Computed values

Task: estimate the r²SCAN result for BaCuTe2 [I-4m2].
Answer: formation energy -1.0 eV per atom

Q: What does MACE-MPA-0 (machine-learned potential) give for Ca3NbSn2O9 [P-3m1]?
A: The formation energy is -2.4 eV per atom.

Q: What does r²SCAN give for Mn2HfGeN4 [Cm] (remark: not the ground state; doubtful: two programs disagree under PBEsol)?
A: The formation energy is -0.4 eV per atom.

Task: estimate the HSE result for RbAgCdTe2 [I-4m2].
Answer: formation energy -0.7 eV per atom

Q: What does BLYP give for Zr6AgGa [Pm-3]?
A: The formation energy is -0.2 eV per atom.

Task: estimate the MACE-MPA-0 (machine-learned potential) result for LiAgB2O4 [I-4].
Answer: formation energy -1.9 eV per atom

Q: What does HSE give for TiW2N3 [R32] (remark: doubtful: it includes the strain energy of another functional's geometry)?
A: The formation energy is -0.8 eV per atom.

Task: estimate the HSE result for Pb3SnS2Se2 [R-3m].
Answer: formation energy -0.5 eV per atom

Task: estimate the MS-PBEl result for Cu2AgAu [P2/m].
Answer: formation energy 0.0 eV per atom

Q: What does PET-OMat-S (machine-learned potential) give for CaEu5Zn4Ga2 [I4/mmm]?
A: The formation energy is -0.4 eV per atom.

Task: estimate the r2SCAN+rVV10 result for BaSeBr [Immm] (remark: doubtful: it includes the strain energy of another functional's geometry).
Answer: formation energy -2.2 eV per atom

Task: estimate the PET-OMat-S (machine-learned potential) result for Cu2CdSnTe3S [Cm].
Answer: formation energy -0.3 eV per atom

Task: estimate the DFT-LDA result for Sn2PbSi5 [Cmm2] (remark: doubtful: it includes the strain energy of another functional's geometry).
Answer: formation energy 0.2 eV per atom

Task: estimate the r²SCAN result for Zr4CdAg [P4/mmm].
Answer: formation energy -0.1 eV per atom

Q: What does GGA-PBEsol give for Zn2Pb3S3Se2 [R-3m]?
A: The formation energy is -0.5 eV per atom.

Task: estimate the HSE result for Sc2PdRh [P4/mmm].
Answer: formation energy -1.1 eV per atom